Calculated properties

Within N12-SX, monoclinic GaRbP in C2/m, No. 12 is found to have a calculated smallest direct gap of 1.495 eV. Within r2SCAN, monoclinic AgScSrTe3(010) in P2_1/m, No. 11 (8.5 Å film) is found to have a calculated smallest direct gap of 1.645 eV. Within AM05, trigonal Pb2NaRbAs2 in P3m1, No. 156 is found to have a calculated smallest direct gap of 0.657 eV. Within r2SCAN, rhombohedral WRaF6(11-20) in R-3m, No. 166 (11.4 Å film) (remark: doubtful: the gap is so narrow that the bands may be crossed or inverted) is found to have a calculated smallest direct gap of 0.118 eV. Within HISS, orthorhombic CaHOF(100) in Pmn2_1, No. 31 (10.6 Å film) is found to have a calculated smallest direct gap of 6.619 eV. The (100) surface of InGa4Sb5 in I-4 (19.6 Å film) was studied in HISS+SOC, where its calculated smallest direct gap equals 1.237 eV. Measurements on bulk BeO (P63mc) find a band gap of 10.5 eV. Within HISS, cubic BeO(110) in F-43m, No. 216 (8.1 Å film) is found to have a calculated smallest direct gap of 8.214 eV. Within mBEEF, LiCN4H2O in P-1 is found to have a calculated smallest direct gap of 4.878 eV. monoclinic In2AgTe3I in Cm, No. 8 was studied in sX-LDA, where its calculated smallest direct gap equals 0.989 eV. Within LDA, monoclinic ZnSr2O3(001) in C2/c, No. 15 (5.9 Å film) is found to have a calculated smallest direct gap of 1.868 eV. The (11-20) surface of Rb2MgFeH6 in P-3m1 (6.0 Å film) was studied in HSE12s, where its calculated smallest direct gap equals 2.906 eV. Within HSE06, tetragonal CdFrP(100) in P4/nmm, No. 129 (6.7 Å film) is found to have a calculated smallest direct gap of 0.898 eV.